Simulation summary

- reaction SiCl4* → SiCl3* + Cl* on Si-terminated Mo3Si(110) precovered with 3.0 CO per nm², supercell area of 1.35 nm²: harmonic transition-state theory on optB88-vdW//rev-vdW-DF2 (remark: the same calculation in rev-vdW-DF2 missed its lab check on clean surfaces' barriers; DFT didn't follow the whole path; may be too fast, as any rise to the separated fragments isn't counted) 200 °C forward rate constant, log10(k/s⁻¹) 7.8, 300 °C forward rate constant, log10(k/s⁻¹) 8.6, 400 °C forward rate constant, log10(k/s⁻¹) 9.1
- reaction Al(N(CH3)2)(iPr-amd)* → Al(iPr-amd)* + N(CH3)2* on Al/Cu-terminated θ-CuAl2(101), iPr-amd: N,N'-diisopropylacetamidinate: harmonic transition-state theory on r²SCAN+rVV10//rev-vdW-DF2 (remark: the same calculation in rev-vdW-DF2 missed its lab check on barriers) 200 °C forward rate constant, log10(k/s⁻¹) 5.2, 300 °C forward rate constant, log10(k/s⁻¹) 6.7, 400 °C forward rate constant, log10(k/s⁻¹) 7.8, common logarithm of the rate constant of the back reaction in s⁻¹ per site, at 300 °C and unit coverages 10.5
- reaction CH3OH* → CH3* + OH* on Ru(0001) precovered with 1.3 hfac per nm², 1.59 nm² cell, hfac: hexafluoroacetylacetonate: harmonic transition-state theory on rev-vdW-DF2 (remark: this method missed its lab check on clean surfaces' barriers; the barrier may be too high, as the path starts above the reactants' lowest state) 200 °C forward rate constant, log10(k/s⁻¹) -7.2, 300 °C forward rate constant, log10(k/s⁻¹) -3.5, 400 °C forward rate constant, log10(k/s⁻¹) -0.9, common logarithm of the rate constant of the back reaction in s⁻¹ per site, at 300 °C and unit coverages -11.2, log10(reaction probability per collision from the gas) at 300 °C, site blocking by the layer ignored -10.5
- elementary step SiH2I2* → SiHI2* + H* on the Co/Si-terminated CoSi(100) surface precovered by 3.2 Me-amd nm⁻², 1.56 nm² cell, Me-amd: N,N'-dimethylacetamidinate: harmonic transition-state theory on RPBE//rev-vdW-DF2 (remark: it may split as it lands; the layer has a lower arrangement that the search missed; the barrier may be too low, as DFT didn't follow the whole path; the reactant is unbound in this method, so this means little) 200 °C forward rate constant, log10(k/s⁻¹) -9.9, 300 °C forward rate constant, log10(k/s⁻¹) -6.0, 400 °C forward rate constant, log10(k/s⁻¹) -3.3
- reaction Ni(CH2CHCH2)(Cp)* + H* → Ni(CH2CHCH2)* + CpH* on Al-terminated NiAl(100): harmonic transition-state theory on RPBE//rev-vdW-DF2 (remark: only an estimate, as no saddle converged) 200 °C forward rate constant per site at unit coverages, log10(k/s⁻¹) 4.6, 300 °C forward rate constant per site at unit coverages, log10(k/s⁻¹) 6.1, 400 °C forward rate constant per site at unit coverages, log10(k/s⁻¹) 7.1, common logarithm of the rate constant of the back reaction in s⁻¹ per site, at 300 °C and unit coverages -3.0
- dissociation of adsorbed CH3CH(CH3)NCHCNC(CH3)CH3 into adsorbed CH3CH(CH2)NCHCNC(CH3)CH3 and H on the Co/Si-terminated CoSi2(110) surface: harmonic transition-state theory on r²SCAN+rVV10//rev-vdW-DF2 (remark: the same calculation in rev-vdW-DF2 missed its lab check on barriers) 200 °C forward rate constant, log10(k/s⁻¹) 4.6, 300 °C forward rate constant, log10(k/s⁻¹) 6.0, 400 °C forward rate constant, log10(k/s⁻¹) 6.9, common logarithm of the rate constant of the back reaction in s⁻¹ per site, at 300 °C and unit coverages 4.6
- *CH3NC(CH3)O → *CH3C(O)NCH2 + *H over Co(0001): harmonic transition-state theory on optB88-vdW//rev-vdW-DF2 (remark: the same calculation in rev-vdW-DF2 missed its lab check on barriers) 200 °C forward rate constant, log10(k/s⁻¹) 6.0, 300 °C forward rate constant, log10(k/s⁻¹) 7.2, 400 °C forward rate constant, log10(k/s⁻¹) 8.0, common logarithm of the rate constant of the back reaction in s⁻¹ per site, at 300 °C and unit coverages 7.1
- RuCl2(CO)3* → RuCl2(CO)2* + CO* on Al-terminated RuAl(100) with 3.7 C2H5 nm⁻² preadsorbed, supercell area of 1.07 nm²: harmonic transition-state theory on optB88-vdW//rev-vdW-DF2 (remark: the same calculation in rev-vdW-DF2 missed its lab check on clean surfaces' barriers; the layer rearranges into a higher form than its reference, and a lower one may exist; may be too fast, as any rise to the separated fragments isn't counted) 200 °C forward rate constant, log10(k/s⁻¹) 1.1, 300 °C forward rate constant, log10(k/s⁻¹) 3.0, 400 °C forward rate constant, log10(k/s⁻¹) 4.3
- the reaction Ir(MeCp)(cod)* → Ir(cyclo[C(CH2)CHCHCHCH])(cod)* + H* on Ir(111) precovered with 5.6 NH per nm², 1.61 nm² cell, cod: 1,5-cyclooctadiene: harmonic transition-state theory on rev-vdW-DF2 (remark: this method missed its lab check on clean surfaces' barriers; the layer has a lower arrangement that the search missed; the barrier may be too high, as the path starts above the reactants' lowest state; the search may have missed a lower arrangement of the layer; may be too fast, as any rise to the separated fragments isn't counted) 200 °C forward rate constant, log10(k/s⁻¹) 0.7, 300 °C forward rate constant, log10(k/s⁻¹) 2.8, 400 °C forward rate constant, log10(k/s⁻¹) 4.3
- bond scission (CH3)3CNH2(a) → CH3C(CH2)(CH3)NH2(a) + H(a) on Mo(110) with an ethylbenzene adlayer of 1.7 molecules/nm², 1.75 nm² cell, PhEt: ethylbenzene: harmonic transition-state theory on r²SCAN+rVV10//rev-vdW-DF2 (remark: the same calculation in rev-vdW-DF2 missed its lab check on clean surfaces' barriers; the layer rearranges into a higher form than its reference, and a lower one may exist; the search may have missed a lower arrangement of the layer; may be too fast, as any rise to the separated fragments isn't counted) 200 °C forward rate constant, log10(k/s⁻¹) 4.6, 300 °C forward rate constant, log10(k/s⁻¹) 5.9, 400 °C forward rate constant, log10(k/s⁻¹) 6.9
- decomposition of surface-bound SiH3N(CH3)2 to surface-bound SiH2N(CH3)2 and H on Si-terminated PtSi(011) (b < a < c) bearing an Pt precoverage of 17.7 per nm², supercell area of 1.58 nm²: harmonic transition-state theory on r²SCAN+rVV10//rev-vdW-DF2 (remark: the same calculation in rev-vdW-DF2 missed its lab check on clean surfaces' barriers; an adsorbed state may be short-lived; it may split as it lands; the saddle has no imaginary mode on a rigid slab; may be too fast, as any rise to the separated fragments isn't counted) 200 °C forward rate constant, log10(k/s⁻¹) 12.1, 300 °C forward rate constant, log10(k/s⁻¹) 12.1, 400 °C forward rate constant, log10(k/s⁻¹) 12.1
- reaction WBr5* → WBr4* + Br* on Si-terminated tetragonal WSi2(112) precovered with 3.2 N(CH3)2 per nm², supercell area of 1.24 nm²: harmonic transition-state theory on optB88-vdW//rev-vdW-DF2 (remark: the same calculation in rev-vdW-DF2 missed its lab check on clean surfaces' barriers; the barrier may be too high, as the path starts above the reactants' lowest state; the surface itself rearranges; the layer rearranges into a higher form than its reference, and a lower one may exist; may be too fast, as any rise to the separated fragments isn't counted) 200 °C forward rate constant, log10(k/s⁻¹) 7.6, 300 °C forward rate constant, log10(k/s⁻¹) 8.5, 400 °C forward rate constant, log10(k/s⁻¹) 9.2, log10(reaction probability per collision from the gas) at 300 °C, site blocking by the layer ignored 0.0
- the reaction SiHCl* → SiH* + Cl* on Ni/Si-terminated NiSi(010) (axes b < a < c): harmonic transition-state theory on RPBE//rev-vdW-DF2 (remark: the saddle is mainly another motion than the bond's breaking) 200 °C forward rate constant, log10(k/s⁻¹) 7.8, 300 °C forward rate constant, log10(k/s⁻¹) 8.7, 400 °C forward rate constant, log10(k/s⁻¹) 9.3, common logarithm of the rate constant of the back reaction in s⁻¹ per site, at 300 °C and unit coverages 7.8
- SiBr2Cl2* dissociation to SiBrCl2* and Br* on Mo/Si-terminated t-MoSi2(110): harmonic transition-state theory on r²SCAN+rVV10//rev-vdW-DF2 (remark: the same calculation in rev-vdW-DF2 missed its lab check on barriers; the saddle has no imaginary mode on a rigid slab; the barrier may be too low, as DFT didn't follow the whole path) 200 °C forward rate constant, log10(k/s⁻¹) 9.8, 300 °C forward rate constant, log10(k/s⁻¹) 10.3, 400 °C forward rate constant, log10(k/s⁻¹) 10.6, common logarithm of the rate constant of the back reaction in s⁻¹ per site, at 300 °C and unit coverages 5.3, log10 of the reactive uptake coefficient per gas-surface collision at T = 300 °C 0.0
- reaction Ni(CH2CHCH2)2* + H* → Ni(CH2CHCH2)* + CH3CHCH2* on Ni-terminated δ-Ni2Si(100) (axes b < a < c) precovered with 7.6 H per nm², supercell area of 1.05 nm²: harmonic transition-state theory on r²SCAN+rVV10//rev-vdW-DF2 (remark: the same calculation in rev-vdW-DF2 missed its lab check on clean surfaces' barriers; the layer rearranges into a higher form than its reference, and a lower one may exist; may be too fast, as any rise to the separated fragments isn't counted) 200 °C forward rate constant per site at unit coverages, log10(k/s⁻¹) 7.4, 300 °C forward rate constant per site at unit coverages, log10(k/s⁻¹) 8.3, 400 °C forward rate constant per site at unit coverages, log10(k/s⁻¹) 8.9
- CH3CCCCH2* → CH3CC* + CH2C* on AlCl-precovered (4.9 nm⁻²) Al/Rh-terminated RhAl(110), supercell area of 1.01 nm²: harmonic transition-state theory on optB88-vdW//rev-vdW-DF2 (remark: the same calculation in rev-vdW-DF2 missed its lab check on clean surfaces' barriers; an adsorbed state may be short-lived) 200 °C forward rate constant, log10(k/s⁻¹) 2.6, 300 °C forward rate constant, log10(k/s⁻¹) 4.7, 400 °C forward rate constant, log10(k/s⁻¹) 6.2